Simulation summary

TiRuPt (P63/mmc) / GGA-PBEsol / frequency of the lowest Γ-point optical mode (negative values denote imaginary frequencies) 77.88 1/cm / phonon-limited in-plane resistivity ρ_ab at 300 K 40.67 μΩ·cm / c-axis resistivity due to electron-phonon scattering at 300 K 21.40 μΩ·cm / electron-phonon coupling constant λ 0.473 / electronic mean free path at T = 300 K 4.900 nm
HfRuI6 (P-31m) / rVV10 / isotropic shear modulus μ (Hill approximation) 9.78 GPa / polycrystalline Young's modulus (Hill) 24.65 GPa / elastic tensor component C11 28.33 GPa / elastic tensor component C12 7.89 GPa / elastic tensor component C13 10.21 GPa
Be5SSe4 (R3m) / GGA-PBEsol (remark: without LO-TO splitting) / highest phonon wavenumber at q = 0 (without LO–TO splitting) 614 1/cm
TaNb5As2P4 (Imm2) / GGA-PBEsol / atomic volume 16.1 Å³ per atom
Hg4SSeTe2 (I-42m) / PET-MAD-S 1.6 (machine-learned potential) / isotropic shear modulus μ (Hill approximation) 12.86 GPa / polycrystalline Young's modulus (Hill) 35.14 GPa / elastic tensor component C11 52.97 GPa / elastic tensor component C12 39.46 GPa / elastic tensor component C13 39.29 GPa / elastic tensor component C33 52.36 GPa
orthorhombic Cu2ZnSiS4, -0.75% biaxial strain in the (001) plane / GGA-PBEsol / frequency of the lowest Γ-point optical mode (negative values denote imaginary frequencies) 63.05 1/cm / one-third of the trace of the high-frequency dielectric tensor 7.712 / orientationally averaged refractive index in the long-wavelength limit 2.777
HfVSi2C4 (P3m1) / HSE06 / calculated E_gap 0.00 eV
Mg2SnS3O (Cm), +1.8% shear strain between [001] and [010] / MS1 / calculated E_g^dir 0.872 eV
Cu5In (P-6m2) / HSE06 / atomic volume 14.2 Å³ per atom
GeBi4Te7 (P-3m1), -1% biaxial strain in the (0001) plane / r2SCAN+rVV10 (remark: without LO-TO splitting) / highest phonon wavenumber at q = 0 (without LO–TO splitting) 156 1/cm
YCdCu (I4mm) / HSE06 / elastic tensor component C13 55.11 GPa / elastic tensor component C33 90.17 GPa / elastic tensor component C44 36.34 GPa / Poisson's ratio (Hill) 0.295 / polycrystalline longitudinal sound velocity 3.921 km/s / polycrystalline transverse sound velocity 2.115 km/s
CaZnGa2Al (I-4m2), +1.5% biaxial strain in the (001) plane / LDA / D(E) averaged from about 0.2 eV below to about 0.2 eV above E_F 0.235 states/eV per atom
AgNCO (P21/m) / HSE06+D3 / calculated E_g^dir 4.650 eV
ScNb3 (P63/mmc) / HSE06 / D(E) averaged from about 0.2 eV below to about 0.2 eV above E_F 0.792 states/eV per atom
wolframite-type MgWO4 (P2/c) / HSE06 / shortest O nearest-neighbour distance 1.781 Å / d_max from O to its first coordination shell 2.130 Å
Ca6Ni2PdIn3 (Cmmm) / LDA (remark: doubtful: it includes the strain energy of another functional's geometry) / formation energy from the elements -0.34 eV per atom